Task: estimate the DFT-PBEsol result for the rhombohedral Ga3AlP3As (11-20) surface [R3m, #160] (film thickness 9.7 Å).
Answer: mean distance to the nearest neighbour 2.350 Å, distance between the film's outermost nuclei 8.516 Å and shortest distance between two atoms 2.313 Å

Q: What does DFT-r2SCAN give for the rutile-type rhodium dioxide (110) surface (film thickness 9.5 Å)?
A: The mean distance to the nearest neighbour is 1.939 Å, the distance between the film's outermost nuclei is 8.778 Å and the shortest distance between two atoms is 1.888 Å.

Task: estimate the DFT-PBEsol result for the L12 TiZn3 (111) surface (film thickness 13.4 Å).
Answer: mean distance to the nearest neighbour 2.658 Å, distance between the film's outermost nuclei 11.10 Å and shortest distance between two atoms 2.611 Å

Task: estimate the PBE+D3(BJ) result for a sheet of 1T-SnSe2 [P-3m1] (4 layers).
Answer: mean distance to the nearest neighbour 2.726 Å, height between the outermost atoms 21.27 Å and mean spacing of the layers 6.028 Å

Q: What does DFT-r2SCAN give for the (0001) facet of akimotoite (magnesium metasilicate) [R-3, #148] (film thickness 4.6 Å)?
A: The mean distance to the nearest neighbour is 1.802 Å, the distance between the film's outermost nuclei is 3.095 Å and the shortest distance between two atoms is 1.783 Å.

Task: estimate the PBE+D3(BJ) result for a 2D form of trigonal zirconium tin sulfide Zr3SnS8 [P-3m1, #164] (3-layer slab).
Answer: mean distance to the nearest neighbour 2.567 Å, height between the outermost atoms 14.44 Å and mean spacing of the layers 5.748 Å

Q: What does DFT-PBE give for the trigonal InGa2As2Bi (11-20) surface [P3m1, #156] (film thickness 6.4 Å)?
A: The mean distance to the nearest neighbour is 2.597 Å, the distance between the film's outermost nuclei is 5.436 Å and the shortest distance between two atoms is 2.489 Å.

Q: What does DFT-PBEsol give for a (100) film of VO2 (about 11 Å thick, with Se for the outermost O)?
A: The mean distance to the nearest neighbour is 1.918 Å, the height between the outermost atoms is 12.57 Å and the distance from a replaced site to the nearest atom of the rest of the film is 2.424 Å.

Q: What does DFT-PBE give for the (11-20) surface of Al2NP [P3m1] (3.5 Å film)?
A: The mean distance to the nearest neighbour is 1.922 Å, the distance between the film's outermost nuclei is 2.786 Å and the shortest distance between two atoms is 1.790 Å.

Task: estimate the DFT-PBEsol result for the orthorhombic zirconium titanium nitride ZrTiN (100) surface [Cmmm, #65] (film thickness 13.9 Å).
Answer: mean distance to the nearest neighbour 2.118 Å, distance between the film's outermost nuclei 12.90 Å and shortest distance between two atoms 1.999 Å

Task: estimate the DFT-PBEsol result for the (11-20) surface of WAlN2 [P3m1] (5.9 Å film).
Answer: mean distance to the nearest neighbour 1.873 Å, distance between the film's outermost nuclei 4.616 Å and shortest distance between two atoms 1.810 Å

Q: What does DFT-PBEsol give for the monoclinic zirconium hafnium silicide ZrHfSi2 (010) surface [P2_1/m, #11] (film thickness 3.8 Å)?
A: The mean distance to the nearest neighbour is 2.556 Å, the distance between the film's outermost nuclei is 2.108 Å and the shortest distance between two atoms is 2.414 Å.

Task: estimate the DFT-PBEsol result for the B20 manganese monosilicide (001) surface (film thickness 9.0 Å).
Answer: mean distance to the nearest neighbour 2.318 Å, distance between the film's outermost nuclei 7.554 Å and shortest distance between two atoms 2.280 Å

Q: What does DFT-PBE give for the (100) facet of monoclinic TaV intermetallic [P2_1/m, #11] (film thickness 11.0 Å)?
A: The mean distance to the nearest neighbour is 2.622 Å, the distance between the film's outermost nuclei is 9.782 Å and the shortest distance between two atoms is 2.571 Å.

Q: What does DFT-PBE give for the (001) surface of rock-salt RbF [Fm-3m] (23.0 Å film)?
A: The mean distance to the nearest neighbour is 2.846 Å, the distance between the film's outermost nuclei is 20.08 Å and the shortest distance between two atoms is 2.811 Å.

Task: estimate the DFT-r2SCAN result for the (100) surface of CsAuO [Cmcm] (11.6 Å film).
Answer: mean distance to the nearest neighbour 2.314 Å, distance between the film's outermost nuclei 8.786 Å and shortest distance between two atoms 2.024 Å

Task: estimate the DFT-PBEsol result for the (0001) surface of hexagonal Gd2O3 [P-3m1] (17.5 Å film).
Answer: mean distance to the nearest neighbour 2.298 Å, distance between the film's outermost nuclei 15.84 Å and shortest distance between two atoms 2.227 Å

Task: estimate the DFT-PBEsol result for the orthorhombic manganese cobalt nickel boride MnCoNi2B2 (110) surface [Fmm2, #42] (film thickness 7.2 Å).
Answer: mean distance to the nearest neighbour 2.017 Å, distance between the film's outermost nuclei 6.274 Å and shortest distance between two atoms 1.936 Å

Task: estimate the DFT-PBEsol result for a (10-11) film of ThCu2 (about 10 Å thick, with Au for the outermost Cu).
Answer: mean distance to the nearest neighbour 2.650 Å, height between the outermost atoms 8.347 Å and distance from a replaced site to the nearest atom of the rest of the film 2.571 Å

Q: What does DFT-PBEsol give for the orthorhombic titanium nickel germanide TiNiGe (001) surface [Pnma, #62] (film thickness 10.6 Å)?
A: The mean distance to the nearest neighbour is 2.425 Å, the distance between the film's outermost nuclei is 9.259 Å and the shortest distance between two atoms is 2.310 Å.

Q: What does DFT-PBE give for the tetragonal In5AsSb4 (100) surface [I-4m2, #119] (film thickness 4.7 Å)?
A: The mean distance to the nearest neighbour is 2.776 Å, the distance between the film's outermost nuclei is 3.229 Å and the shortest distance between two atoms is 2.622 Å.

Q: What does DFT-PBE give for the (001) surface of MgTiN2 [Pnma] (3.6 Å film)?
A: The mean distance to the nearest neighbour is 1.901 Å, the distance between the film's outermost nuclei is 1.817 Å and the shortest distance between two atoms is 1.809 Å.

Task: estimate the DFT-PBEsol result for the triclinic indium gallium telluride In3GaTe4 (010) surface [P-1, #2] (film thickness 13.9 Å).
Answer: mean distance to the nearest neighbour 2.966 Å, distance between the film's outermost nuclei 13.82 Å and shortest distance between two atoms 2.886 Å

Q: What does PBE+D3(BJ) give for a sheet of Ga3Te2Se [Cm] (1 layer)?
A: The mean distance to the nearest neighbour is 2.520 Å, the height between the outermost atoms is 5.545 Å, the lattice constant a is 4.000 Å and the lattice constant b is 22.98 Å.

Task: estimate the DFT-PBEsol result for the alpha-titanium monoxide (100) surface [C2/m, #12] (film thickness 12.3 Å).
Answer: mean distance to the nearest neighbour 2.021 Å, distance between the film's outermost nuclei 10.43 Å and shortest distance between two atoms 1.952 Å

Task: estimate the DFT-PBEsol result for the (100) surface of In2BSb3 [Imm2] (4.2 Å film).
Answer: mean distance to the nearest neighbour 2.412 Å, distance between the film's outermost nuclei 2.776 Å and shortest distance between two atoms 2.201 Å

Q: What does DFT-PBEsol give for the rhombohedral Sn2STe (11-20) surface [R-3m, #166] (film thickness 8.5 Å)?
A: The mean distance to the nearest neighbour is 2.719 Å, the distance between the film's outermost nuclei is 6.513 Å and the shortest distance between two atoms is 2.635 Å.

Q: What does DFT-PBE give for the (110) surface of θ-Al2O3 [C2/m] (8.6 Å film)?
A: The mean distance to the nearest neighbour is 1.771 Å, the distance between the film's outermost nuclei is 7.900 Å and the shortest distance between two atoms is 1.730 Å.

Q: What does DFT-PBEsol give for the (11-20) facet of hexagonal TiAl (titanium aluminide) [P-6m2, #187] (film thickness 7.1 Å)?
A: The mean distance to the nearest neighbour is 2.719 Å, the distance between the film's outermost nuclei is 5.491 Å and the shortest distance between two atoms is 2.683 Å.

Q: What does DFT-PBEsol give for the (110) surface of WGeSi [I4mm] (11.5 Å film)?
A: The mean distance to the nearest neighbour is 2.555 Å, the distance between the film's outermost nuclei is 9.557 Å and the shortest distance between two atoms is 2.484 Å.

Q: What does DFT-PBEsol give for the hexagonal niobium disilicide (0001) surface (film thickness 10.9 Å)?
A: The mean distance to the nearest neighbour is 2.572 Å, the distance between the film's outermost nuclei is 8.826 Å and the shortest distance between two atoms is 2.544 Å.

Q: What does DFT-PBE give for the (001) surface of NiCdSb4 [P21/c] (13.3 Å film)?
A: The mean distance to the nearest neighbour is 2.667 Å, the distance between the film's outermost nuclei is 10.65 Å and the shortest distance between two atoms is 2.551 Å.